crystal, space group, theory, result
Pt₂CuAl₆, "P3̄m1, No. 164", r2SCAN meta-GGA, formation energy -0.71 eV per atom
K₂Ge₂TaNbO₁₀, "Pc, No. 7", GW (G0W0 from r2SCAN), calculated VBM–CBM gap 5.94 eV